TiPd2Au2 in C2/m, 197Au Mössbauer spectrum | DFT (r2SCAN) | electric quadrupole splitting at the gold nucleus -0.73 mm/s | gold electric field gradient (Vzz) -6.77 ×10²¹ V/m² | Au-site field-gradient asymmetry parameter 0.26
ordered In0.5Ga0.5N in I-42d, No. 122 | DFT (r2SCAN) | Kurtz–Perry effective second-harmonic generation coefficient dKP 0.72 pm/V | largest nonlinear optical coefficient d with fundamental and second harmonic polarised in the same direction 0.99 pm/V | Miller's delta 0.003 pm/V